Relaxed structures from a DFT study of the etch step (*Ge)(*GeH)2Ge• + CH2F2(g) → (*Ge)(*GeH)2GeF + CH2F(g) (the dangling bond taking F from CH2F2) on Ge(110), with one H on each top Ge atom

They can include metastable forms, forms that only their symmetry keeps from distorting, and reference structures, such as a clean host or a free molecule. Many lattices were held, and may come from another functional. Learned potentials proposed many of the starting structures, and made any amorphous part.

A slab (1 C, 2 F, 60 Ge and 25 H atoms, net moment 1 μB), relaxed in r2SCAN+rVV10 with the first 24 atoms held:
88
Lattice="11.9997 0 0 0 11.3135 0 0 0 27.5" pbc="T T F"
H 2 0.518 6
H 6 0.518 6
H 10 0.518 6
H 0 3.724 6
H 4 3.724 6
H 8 3.724 6
H 2 6.175 6
H 6 6.175 6
H 10 6.175 6
H 0 9.381 6
H 4 9.381 6
H 8 9.381 6
Ge 2 1.414 7.253
Ge 6 1.414 7.253
Ge 10 1.414 7.253
Ge 0 2.828 7.253
Ge 4 2.828 7.253
Ge 8 2.828 7.253
Ge 2 7.071 7.253
Ge 6 7.071 7.253
Ge 10 7.071 7.253
Ge 0 8.485 7.253
Ge 4 8.485 7.253
Ge 8 8.485 7.253
Ge 2.001 0.003 9.239
Ge 6 0.001 9.236
Ge 9.998 0.003 9.239
Ge -0.001 4.245 9.235
Ge 4 4.246 9.236
Ge 7.999 4.246 9.236
Ge 1.999 5.659 9.239
Ge 5.999 5.659 9.239
Ge 9.999 5.659 9.239
Ge 0 9.904 9.234
Ge 4.001 9.902 9.234
Ge 7.999 9.902 9.235
Ge 2.001 1.414 11.236
Ge 6.001 1.414 11.236
Ge 9.999 1.413 11.236
Ge 0 2.831 11.23
Ge 4.003 2.831 11.234
Ge 7.998 2.832 11.234
Ge 2 7.074 11.232
Ge 6 7.072 11.234
Ge 9.999 7.074 11.233
Ge -0.001 8.493 11.231
Ge 4 8.492 11.232
Ge 7.999 8.493 11.234
Ge 2 0.004 13.235
Ge 9.998 0.004 13.236
Ge 4 4.243 13.23
Ge 8 4.242 13.232
Ge 11.998 4.243 13.228
Ge 1.996 5.659 13.228
Ge 6 5.655 13.232
Ge 10.001 5.662 13.231
Ge -0.001 9.902 13.23
Ge 4.002 9.904 13.231
Ge 7.997 9.901 13.236
Ge 6.001 0.011 13.257
Ge 1.999 1.434 15.211
Ge 9.999 1.435 15.212
Ge -0.001 2.818 15.204
Ge 4.008 2.808 15.218
Ge 7.99 2.808 15.221
Ge 1.997 7.084 15.207
Ge 6 7.089 15.208
Ge 10 7.085 15.213
Ge -0.001 8.473 15.208
Ge 3.995 8.472 15.207
Ge 8.004 8.476 15.217
Ge 5.999 1.412 15.254
H 1.983 0.528 16.467
H 10.014 0.529 16.468
H 0 3.727 16.458
H 3.984 3.728 16.465
H 8.013 3.73 16.465
H 1.994 6.177 16.462
H 5.995 6.175 16.463
H 10.007 6.176 16.467
H 0.003 9.378 16.465
H 3.99 9.377 16.465
H 8.006 9.383 16.472
H 6.134 8.181 18.154
F 6.013 10.177 18.282
C 6.047 8.968 18.91
H 5.158 8.875 19.54
F 7.153 8.935 19.704

A slab (1 C, 2 F, 60 Ge and 25 H atoms, net moment 1 μB), relaxed in r2SCAN+rVV10 with the first 24 atoms held:
88
Lattice="11.9997 0 0 0 11.3135 0 0 0 27.5" pbc="T T F"
H 2 0.518 6
H 6 0.518 6
H 10 0.518 6
H 0 3.724 6
H 4 3.724 6
H 8 3.724 6
H 2 6.175 6
H 6 6.175 6
H 10 6.175 6
H 0 9.381 6
H 4 9.381 6
H 8 9.381 6
Ge 2 1.414 7.253
Ge 6 1.414 7.253
Ge 10 1.414 7.253
Ge 0 2.828 7.253
Ge 4 2.828 7.253
Ge 8 2.828 7.253
Ge 2 7.071 7.253
Ge 6 7.071 7.253
Ge 10 7.071 7.253
Ge 0 8.485 7.253
Ge 4 8.485 7.253
Ge 8 8.485 7.253
Ge 2.003 0.001 9.238
Ge 10.002 0.001 9.239
Ge 0.002 4.244 9.236
Ge 4 4.245 9.236
Ge 8.002 4.246 9.237
Ge 2 5.658 9.238
Ge 6.001 5.657 9.239
Ge 10.002 5.657 9.238
Ge 0.002 9.901 9.237
Ge 4.002 9.899 9.237
Ge 8.003 9.9 9.235
Ge 6.002 11.31 9.23
Ge 2.005 1.412 11.236
Ge 6.005 1.413 11.22
Ge 10.005 1.413 11.236
Ge 0.005 2.83 11.232
Ge 4.005 2.832 11.233
Ge 8.004 2.832 11.236
Ge 2.001 7.067 11.235
Ge 6.004 7.065 11.239
Ge 10.005 7.065 11.235
Ge 0.003 8.487 11.233
Ge 4.002 8.482 11.232
Ge 8.005 8.482 11.229
Ge 0.005 4.234 13.236
Ge 4.004 4.245 13.235
Ge 8.005 4.24 13.242
Ge 2.002 5.658 13.236
Ge 6.007 5.662 13.248
Ge 10.009 5.655 13.237
Ge 0.006 9.893 13.236
Ge 4 9.888 13.235
Ge 8.012 9.887 13.229
Ge 2.006 11.311 13.232
Ge 6.006 11.29 13.2
Ge 10.006 11.311 13.233
Ge 6.001 1.464 15.129
Ge 2 1.414 15.22
Ge 10.011 1.409 15.224
Ge 0.004 2.804 15.215
Ge 3.981 2.821 15.221
Ge 8.028 2.812 15.23
Ge 2.015 7.083 15.217
Ge 6.016 7.097 15.226
Ge 10.009 7.082 15.215
Ge 0.012 8.465 15.216
Ge 4.01 8.479 15.226
Ge 8.02 8.481 15.219
F 5.973 0.371 16.531
H 2.005 0.509 16.475
H 10.012 0.503 16.479
H 0.005 3.71 16.471
H 4.009 3.716 16.483
H 8 3.703 16.494
H 2.011 6.173 16.471
H 6.014 6.189 16.482
H 10.009 6.175 16.47
H 0.016 9.372 16.471
H 3.994 9.394 16.474
H 8.047 9.403 16.457
H 6.167 8.653 18.095
C 6.107 9.531 18.73
H 5.232 10.163 18.813
F 7.273 10.168 18.913

A slab (1 C, 2 F, 60 Ge and 25 H atoms, net moment 1 μB), relaxed in r2SCAN+rVV10 with the first 24 atoms held:
88
Lattice="11.9997 0 0 0 11.3135 0 0 0 27.5" pbc="T T F"
H 2 0.518 6
H 6 0.518 6
H 10 0.518 6
H 0 3.724 6
H 4 3.724 6
H 8 3.724 6
H 2 6.175 6
H 6 6.175 6
H 10 6.175 6
H 0 9.381 6
H 4 9.381 6
H 8 9.381 6
Ge 2 1.414 7.253
Ge 6 1.414 7.253
Ge 10 1.414 7.253
Ge 0 2.828 7.253
Ge 4 2.828 7.253
Ge 8 2.828 7.253
Ge 2 7.071 7.253
Ge 6 7.071 7.253
Ge 10 7.071 7.253
Ge 0 8.485 7.253
Ge 4 8.485 7.253
Ge 8 8.485 7.253
Ge 2.002 0.003 9.239
Ge 6 0.001 9.237
Ge 9.998 0.003 9.239
Ge 3.999 4.244 9.238
Ge 7.997 4.244 9.238
Ge 11.998 4.245 9.236
Ge 1.998 5.658 9.239
Ge 5.998 5.657 9.241
Ge 9.998 5.658 9.239
Ge 0.001 9.904 9.236
Ge 4.001 9.901 9.235
Ge 8 9.901 9.235
Ge 2.002 1.414 11.237
Ge 6 1.414 11.237
Ge 10 1.414 11.238
Ge 0.001 2.831 11.231
Ge 4.004 2.833 11.242
Ge 7.997 2.832 11.24
Ge 1.999 7.071 11.235
Ge 5.999 7.066 11.242
Ge 10 7.071 11.235
Ge 0 8.492 11.232
Ge 4.001 8.488 11.23
Ge 7.998 8.487 11.231
Ge 2.004 0 13.233
Ge 0.002 4.24 13.233
Ge 4.004 4.245 13.241
Ge 7.997 4.246 13.237
Ge 1.998 5.66 13.236
Ge 10.005 5.659 13.235
Ge 0.002 9.899 13.234
Ge 4.003 9.896 13.228
Ge 7.997 9.898 13.229
Ge 9.999 11.312 13.234
Ge 5.999 0.005 13.256
Ge 6 5.667 13.257
Ge 2.002 1.424 15.215
Ge 10 1.429 15.21
Ge 0.003 2.811 15.209
Ge 4.009 2.801 15.225
Ge 7.991 2.802 15.221
Ge 2.002 7.085 15.216
Ge 6 7.1 15.242
Ge 10.007 7.085 15.214
Ge 0.005 8.475 15.215
Ge 3.995 8.48 15.213
Ge 8.01 8.475 15.21
Ge 6 1.406 15.255
H 3.958 9.413 16.446
H 1.994 0.518 16.47
H 10.009 0.522 16.467
H 0.001 3.716 16.465
H 3.99 3.716 16.474
H 8.012 3.718 16.471
H 2.002 6.179 16.472
H 6.001 6.189 16.492
H 10.006 6.18 16.471
H 0.004 9.381 16.471
H 8.04 9.403 16.451
H 6.034 10.496 17.554
F 5.938 8.675 18.393
C 5.862 10.031 18.531
F 4.605 10.341 18.949
H 6.576 10.343 19.299

A slab (1 C, 2 F, 60 Ge and 25 H atoms, net moment 1 μB), relaxed in r2SCAN+rVV10 with the first 24 atoms held:
88
Lattice="11.9997 0 0 0 11.3135 0 0 0 27.5" pbc="T T F"
H 2 0.518 6
H 6 0.518 6
H 10 0.518 6
H 0 3.724 6
H 4 3.724 6
H 8 3.724 6
H 2 6.175 6
H 6 6.175 6
H 10 6.175 6
H 0 9.381 6
H 4 9.381 6
H 8 9.381 6
Ge 2 1.414 7.253
Ge 6 1.414 7.253
Ge 10 1.414 7.253
Ge 0 2.828 7.253
Ge 4 2.828 7.253
Ge 8 2.828 7.253
Ge 2 7.071 7.253
Ge 6 7.071 7.253
Ge 10 7.071 7.253
Ge 0 8.485 7.253
Ge 4 8.485 7.253
Ge 8 8.485 7.253
Ge 2.002 0.002 9.239
Ge 6.001 -0.001 9.237
Ge 10 0.002 9.239
Ge 0 4.245 9.235
Ge 3.999 4.246 9.237
Ge 8 4.245 9.237
Ge 1.998 5.659 9.239
Ge 5.999 5.657 9.241
Ge 10.001 5.659 9.239
Ge 0.001 9.903 9.237
Ge 4.001 9.901 9.235
Ge 8.001 9.902 9.234
Ge 2.001 1.412 11.238
Ge 6 1.419 11.232
Ge 10.002 1.414 11.237
Ge 0.002 2.831 11.23
Ge 4 2.833 11.237
Ge 8.001 2.833 11.237
Ge 2 7.071 11.236
Ge 6.001 7.071 11.238
Ge 10.002 7.07 11.235
Ge 0.001 8.492 11.237
Ge 4 8.489 11.231
Ge 8.001 8.489 11.229
Ge 2.002 0.005 13.239
Ge 6.002 0.008 13.249
Ge 10.002 0.006 13.237
Ge 0.003 4.236 13.233
Ge 4.003 4.246 13.236
Ge 7.999 4.243 13.237
Ge 1.996 5.661 13.237
Ge 6.002 5.663 13.245
Ge 10.008 5.655 13.233
Ge 0.002 9.9 13.24
Ge 4.003 9.902 13.227
Ge 8.003 9.904 13.224
Ge 2.004 1.43 15.221
Ge 6.003 1.416 15.24
Ge 10.003 1.43 15.219
Ge 0.004 2.817 15.216
Ge 4.01 2.808 15.225
Ge 7.997 2.807 15.227
Ge 1.996 7.085 15.219
Ge 6.003 7.1 15.223
Ge 10.007 7.077 15.212
Ge 3.992 8.477 15.207
Ge 8.016 8.473 15.198
Ge 11.998 8.475 15.222
H 8.054 9.391 16.446
H 1.999 0.523 16.475
H 10.004 0.522 16.473
H 0.003 3.727 16.469
H 4.001 3.727 16.472
H 8.005 3.724 16.474
H 2.004 6.179 16.474
H 6.005 6.197 16.484
H 9.997 6.174 16.471
H 3.973 9.396 16.456
H 11.982 9.375 16.482
H 6.083 10.519 17.408
H 6.103 8.99 18.417
C 6.108 10.086 18.413
F 7.233 10.521 19.046
F 5.026 10.532 19.107

A slab (1 C, 2 F, 60 Ge and 25 H atoms, net moment 1 μB), relaxed in r2SCAN+rVV10 with the first 24 atoms held:
88
Lattice="11.9997 0 0 0 11.3135 0 0 0 27.5" pbc="T T F"
H 2 0.518 6
H 6 0.518 6
H 10 0.518 6
H 0 3.724 6
H 4 3.724 6
H 8 3.724 6
H 2 6.175 6
H 6 6.175 6
H 10 6.175 6
H 0 9.381 6
H 4 9.381 6
H 8 9.381 6
Ge 2 1.414 7.253
Ge 6 1.414 7.253
Ge 10 1.414 7.253
Ge 0 2.828 7.253
Ge 4 2.828 7.253
Ge 8 2.828 7.253
Ge 2 7.071 7.253
Ge 6 7.071 7.253
Ge 10 7.071 7.253
Ge 0 8.485 7.253
Ge 4 8.485 7.253
Ge 8 8.485 7.253
Ge 2.001 0.002 9.239
Ge 6 0 9.235
Ge 9.998 0.002 9.239
Ge 3.997 4.243 9.238
Ge 7.997 4.243 9.239
Ge 11.997 4.244 9.236
Ge 1.997 5.658 9.239
Ge 5.997 5.657 9.241
Ge 9.998 5.657 9.239
Ge 0 9.903 9.236
Ge 4.001 9.901 9.235
Ge 7.999 9.9 9.235
Ge 1.999 1.411 11.238
Ge 5.998 1.413 11.234
Ge 9.999 1.412 11.237
Ge -0.001 2.832 11.233
Ge 3.999 2.83 11.24
Ge 7.997 2.828 11.24
Ge 1.998 7.072 11.234
Ge 5.997 7.065 11.24
Ge 9.999 7.072 11.234
Ge 3.998 8.488 11.233
Ge 7.996 8.487 11.233
Ge 11.998 8.491 11.232
Ge 2 0 13.238
Ge 0 4.243 13.233
Ge 3.996 4.239 13.239
Ge 8 4.243 13.234
Ge 1.997 5.664 13.238
Ge 5.997 5.651 13.243
Ge 10.004 5.662 13.236
Ge 0 9.897 13.235
Ge 4.001 9.897 13.234
Ge 7.993 9.899 13.231
Ge 9.996 11.31 13.233
Ge 5.995 0.007 13.253
Ge 1.995 1.427 15.217
Ge 9.997 1.43 15.206
Ge 4.001 2.802 15.229
Ge 7.982 2.799 15.219
Ge 11.997 2.815 15.209
Ge 2.002 7.088 15.22
Ge 6 7.085 15.218
Ge 10.004 7.086 15.217
Ge 0.002 8.475 15.219
Ge 4.003 8.476 15.216
Ge 8.002 8.468 15.206
Ge 5.988 1.403 15.252
H 1.975 0.518 16.47
H 10.014 0.517 16.46
H 3.981 3.723 16.473
H 8.009 3.713 16.471
H 11.989 3.719 16.467
H 1.999 6.178 16.473
H 6.003 6.18 16.475
H 10.001 6.177 16.471
H -0.001 9.383 16.472
H 4.011 9.39 16.466
H 8.002 9.376 16.464
H 7.525 0.04 17.62
H 8.3 1.511 18.383
C 7.688 0.616 18.537
F 6.478 0.996 19.033
F 8.296 11.132 19.455

A slab (1 C, 2 F, 60 Ge and 25 H atoms, net moment 1 μB), relaxed in r2SCAN+rVV10 with the first 24 atoms held:
88
Lattice="11.9997 0 0 0 11.3135 0 0 0 27.5" pbc="T T F"
H 2 0.518 6
H 6 0.518 6
H 10 0.518 6
H 0 3.724 6
H 4 3.724 6
H 8 3.724 6
H 2 6.175 6
H 6 6.175 6
H 10 6.175 6
H 0 9.381 6
H 4 9.381 6
H 8 9.381 6
Ge 2 1.414 7.253
Ge 6 1.414 7.253
Ge 10 1.414 7.253
Ge 0 2.828 7.253
Ge 4 2.828 7.253
Ge 8 2.828 7.253
Ge 2 7.071 7.253
Ge 6 7.071 7.253
Ge 10 7.071 7.253
Ge 0 8.485 7.253
Ge 4 8.485 7.253
Ge 8 8.485 7.253
Ge 2.001 0.003 9.238
Ge 6 0.002 9.238
Ge 9.999 0.002 9.239
Ge 3.998 4.245 9.237
Ge 7.997 4.245 9.236
Ge 11.997 4.246 9.236
Ge 1.997 5.66 9.24
Ge 5.998 5.658 9.24
Ge 9.998 5.659 9.238
Ge 0 9.904 9.236
Ge 4.001 9.902 9.236
Ge 7.999 9.903 9.236
Ge 1.999 1.413 11.236
Ge 6 1.414 11.24
Ge 9.998 1.41 11.239
Ge 4 2.83 11.237
Ge 7.998 2.83 11.235
Ge 11.998 2.831 11.231
Ge 2 7.078 11.234
Ge 5.999 7.074 11.234
Ge 9.998 7.076 11.23
Ge -0.001 8.495 11.234
Ge 4.001 8.495 11.235
Ge 7.998 8.494 11.237
Ge 2.001 0.004 13.237
Ge 9.994 -0.001 13.241
Ge -0.001 4.246 13.228
Ge 3.996 4.247 13.231
Ge 7.998 4.251 13.225
Ge 1.994 5.668 13.233
Ge 5.996 5.661 13.233
Ge 10.003 5.665 13.227
Ge 0 9.901 13.239
Ge 4.003 9.903 13.24
Ge 7.995 9.892 13.248
Ge 6.002 0.009 13.261
Ge 1.999 1.434 15.213
Ge 9.997 1.437 15.213
Ge -0.001 2.82 15.206
Ge 4.003 2.814 15.22
Ge 7.99 2.814 15.211
Ge 1.999 7.087 15.217
Ge 5.994 7.083 15.215
Ge 10.007 7.082 15.21
Ge 0.001 8.475 15.219
Ge 3.998 8.476 15.219
Ge 8 8.464 15.232
Ge 5.996 1.422 15.251
H 10.033 6.143 16.442
H 1.988 0.531 16.471
H 10.002 0.538 16.474
H 0 3.726 16.463
H 3.985 3.732 16.468
H 8.009 3.737 16.461
H 1.994 6.174 16.468
H 5.973 6.152 16.453
H 4.005 9.386 16.473
H 7.999 9.375 16.482
H 11.995 9.378 16.477
H 8.054 6.088 17.87
C 8.063 6.702 18.776
F 6.97 7.515 18.765
F 9.175 7.489 18.76
H 8.058 6.12 19.702
